Computed values

| Formula | Space group | Theory | D(E) averaged from about 0.4 eV below to about 0.4 eV above E<sub>F</sub> [states/eV per atom] |
|---|---|---|---|
| YLu<sub>3</sub>Zr<sub>2</sub>P<sub>6</sub> (yttrium lutetium zirconium phosphide) | Amm2 | r2SCAN | 0.254 |
| CGe<sub>4</sub>Si<sub>3</sub> | Pm | LDA | 0.171 |